Computed values

Q: What does r2SCAN give for K_i in amorphous Ta<sub>40</sub>W<sub>35</sub>Si<sub>25</sub> (relaxed from the largest voids, mean over sites) (remark: this method missed its lab check; a learned potential made the glass; single hops understate the barrier to diffusion)?
A: The single-hop diffusion barrier, easiest hop is 1.86 eV and the solution energy at the saddle point of the lowest-barrier hop, relative to bulk K is 7.81 eV.